Computed values

r2SCAN+D3(BJ) predicts that monoclinic ZnCdHgAsI₃ in Pm, monoclinic (remark: doubtful: it includes the strain energy of another functional's geometry) has an excess enthalpy over a mechanical mixture of Pm Cd₂HgAsI₃ and Pm Zn₂HgAsI₃ of -2.228 meV per atom.